DFT results

Formula  Symmetry  System  Functional  Remark  Result
tetragonal Y3Au2Ga  P4/mmm  -  DFT-PBEsol  -  electronic density of states near the Fermi level (within about 0.2 eV) 0.604 states/eV per atom; Hill shear modulus 35.08 GPa; VRH Young's modulus 92.73 GPa; elastic stiffness coefficient c11 124.1 GPa; elastic stiffness coefficient c12 65.49 GPa; elastic stiffness coefficient c13 70.35 GPa
cubic Mg2NiCu(1 1 0)  Fm-3m  slab thickness = 6.5 Å  DFT (LDA)  -  electronic density of states near the Fermi level (within about 0.2 eV) 0.479 states/eV per atom
hexagonal Y2Ni2Te(11-20)  P-6m2  slab thickness = 6.0 Å  DFT-PBEsol  -  electronic density of states near the Fermi level (within about 0.2 eV) 0.669 states/eV per atom
tetragonal Hf4NiSi(1 0 1)  P4/mcc  slab thickness = 4.0 Å  DFT-HSE06  -  electronic density of states near the Fermi level (within about 0.2 eV) 0.608 states/eV per atom
tetragonal HfZrAg  P4/nmm  -  DFT (LDA)  -  electronic density of states near the Fermi level (within about 0.2 eV) 0.962 states/eV per atom
hexagonal Ti3Co2Au3(10-10)  P-62m  slab thickness = 17.6 Å  DFT-r2SCAN  -  electronic density of states near the Fermi level (within about 0.2 eV) 0.801 states/eV per atom
tetragonal SrZn2Al2(1 0 0)  I4/mmm  slab thickness = 8.4 Å  TM  doubtful  electronic density of states near the Fermi level (within about 0.2 eV) 0.480 states/eV per atom
trigonal HfZr2TiN4  P3m1  -  DFT-PBEsol  -  electronic density of states near the Fermi level (within about 0.2 eV) 0.281 states/eV per atom; Hill shear modulus 155.3 GPa; VRH Young's modulus 391.0 GPa; elastic stiffness coefficient c11 515.0 GPa; elastic stiffness coefficient c12 147.8 GPa; elastic stiffness coefficient c13 134.9 GPa
orthorhombic Y3RhPd2InSn2  Amm2  -  DFT-PBEsol  -  electronic density of states near the Fermi level (within about 0.2 eV) 0.539 states/eV per atom
PtNi2Ag3O6  C2/m  (010) surface, 13.5 Å film  DFT-HSE06  -  electronic density of states near the Fermi level (within about 0.2 eV) 0.201 states/eV per atom; spin polarization around the Fermi energy 82.42 %; highest spin magnetic moment among all atomic sites 1.617 μ_B
tetragonal Co2Ni3(1 1 0)  I4/mmm  slab thickness = 5.2 Å  WC  -  electronic density of states near the Fermi level (within about 0.2 eV) 1.481 states/eV per atom; spin polarization around the Fermi energy -75.03 %; highest spin magnetic moment among all atomic sites 1.914 μ_B
trigonal MgLaNi2Ga2(11-20)  P-3m1  slab thickness = 8.4 Å  DFT-PBEsol  -  electronic density of states near the Fermi level (within about 0.2 eV) 0.723 states/eV per atom
orthorhombic SnSeTe(0 1 0)  Pnma  slab thickness = 4.0 Å  DFT-PBEsol  doubtful  electronic density of states near the Fermi level (within about 0.2 eV) 0.843 states/eV per atom
tetragonal SmTiGe(1 0 0)  I4/mmm  slab thickness = 6.0 Å  DFT-PBEsol  -  electronic density of states near the Fermi level (within about 0.2 eV) 3.735 states/eV per atom; spin polarization around the Fermi energy 76.57 %; highest spin magnetic moment among all atomic sites 5.827 μ_B
monoclinic Ag2Zn3Ga2(0 0 1)  C2/m  slab thickness = 13.0 Å  r2SCAN+SOC  -  electronic density of states near the Fermi level (within about 0.2 eV) 0.246 states/eV per atom
tetragonal InSnBi(1 0 0)  I4mm  slab thickness = 5.4 Å  r2SCAN+SOC  doubtful  electronic density of states near the Fermi level (within about 0.2 eV) 0.451 states/eV per atom
tetragonal La2InGa(1 1 0)  P4/mmm  slab thickness = 5.4 Å  HISS+SOC  doubtful  electronic density of states near the Fermi level (within about 0.2 eV) 0.490 states/eV per atom
Ca2Pd2In3  -  (110) film, about 8 Å thick (on the ordered crystal's own axes), with Ba for the outermost Ca  DFT-r2SCAN  doubtful  electronic density of states near the Fermi level (within about 0.2 eV) 0.488 states/eV per atom
tetragonal SrGaN  P4/nmm  -  mBEEF  -  electronic density of states near the Fermi level (within about 0.2 eV) 0.169 states/eV per atom
orthorhombic ScCu2Si(0 0 1)  Cmcm  slab thickness = 9.5 Å  DFT-HSE06  -  electronic density of states near the Fermi level (within about 0.2 eV) 0.169 states/eV per atom
rhombohedral YNi4Ga2Al(10-10)  R-3m  slab thickness = 4.6 Å  HISS  -  electronic density of states near the Fermi level (within about 0.2 eV) 0.474 states/eV per atom
orthorhombic SrAgAl2Si  Imm2  -  DFT-r2SCAN  -  electronic density of states near the Fermi level (within about 0.2 eV) 0.216 states/eV per atom
Y2Fe3Al  P63/mmc  (10-10) surface, 8.9 Å film  DFT-HSE06  -  electronic density of states near the Fermi level (within about 0.2 eV) 0.419 states/eV per atom; spin polarization around the Fermi energy 7.44 %; highest spin magnetic moment among all atomic sites 3.192 μ_B
orthorhombic Ba2CuZn(1 1 0)  Amm2  slab thickness = 9.8 Å  DFT-HSE06  -  electronic density of states near the Fermi level (within about 0.2 eV) 0.761 states/eV per atom
orthorhombic BaPtAl2(0 0 1)  Cmcm  slab thickness = 7.3 Å  DFT-PBEsol  doubtful  electronic density of states near the Fermi level (within about 0.2 eV) 0.720 states/eV per atom
rhombohedral TiNb3CN3(11-20)  R3m  slab thickness = 4.6 Å  DFT-r2SCAN  -  electronic density of states near the Fermi level (within about 0.2 eV) 0.576 states/eV per atom
Mn2Hg5  -  (100) film, t ≈ 10 Å, outermost Hg atoms replaced with Cd  DFT-r2SCAN  -  electronic density of states near the Fermi level (within about 0.2 eV) 0.432 states/eV per atom; spin polarization around the Fermi energy -21.98 %; highest spin magnetic moment among all atomic sites 4.134 μ_B
Rb2Cu2HfTe4  C2/m  -  r2SCAN+SOC  -  electronic density of states near the Fermi level (within about 0.2 eV) 0.101 states/eV per atom
tetragonal Ca3AgIn2(1 1 0)  P4/mmm  slab thickness = 5.2 Å  DFT-r2SCAN  doubtful  electronic density of states near the Fermi level (within about 0.2 eV) 0.501 states/eV per atom
tetragonal La3Fe2N3P2  I4/mmm  -  DFT-PBEsol  -  electronic density of states near the Fermi level (within about 0.2 eV) 0.423 states/eV per atom; Hill shear modulus 95.19 GPa; VRH Young's modulus 240.5 GPa; elastic stiffness coefficient c11 283.3 GPa; elastic stiffness coefficient c12 116.0 GPa; elastic stiffness coefficient c13 95.61 GPa
tetragonal Ti2Nb5Mo(1 0 0)  I4/mmm  slab thickness = 11.4 Å  r2SCAN+D3(BJ)-ATM  -  electronic density of states near the Fermi level (within about 0.2 eV) 1.474 states/eV per atom
hexagonal Hf4GaAsN2(11-20)  P-6m2  slab thickness = 8.2 Å  DFT-r2SCAN  -  electronic density of states near the Fermi level (within about 0.2 eV) 0.478 states/eV per atom